Computed values

revPBE gives La6In8GaGe (space group I4/m, No. 87) a calculated bandgap of 0.0 eV.

DFT-PBEsol predicts that the (001) surface of FeCoP (space group Pnma) (12.9 Å film) has a calculated bandgap of 0.0 eV.